Calculated properties

Li2ZnSiTe4 in I-4 by PBEsol => C<sub>13</sub> 27.09 GPa, C<sub>33</sub> 39.36 GPa, C<sub>44</sub> 18.11 GPa, Poisson's ratio ν<sub>H</sub> in the Hill approximation 0.329, v<sub>L</sub> (polycrystal) 3.220 km s⁻¹, isotropic aggregate V<sub>S</sub> 1.627 km s⁻¹
orthorhombic Ag<sub>5</sub>Pd<sub>5</sub>Sn<sub>2</sub> in Pmmm, no. 47, Pmmm site ordering, fraction of unlike pairs = 67% by r2SCAN => lattice parameter along the a axis 4.076 Å, b lattice parameter 4.153 Å, unit cell dimension c 11.92 Å, crystal density 10.77 g/cm^3, mean NN distance 2.805 Å
Ir2Ni2Cu2AlGa5 in I4mm, at 4 GPa by SCAN+rVV10 => N(E) within ~0.4 eV of E<sub>F</sub> 0.260 states/eV per atom
monoclinic XeC<sub>2</sub>O<sub>4</sub>F<sub>2</sub> in C2/m, no. 12, pressurized to 1 GPa by r2SCAN+D3(BJ) (remark: doubtful) => reciprocal of the direction-averaged inverse hole effective mass 5.216 m_e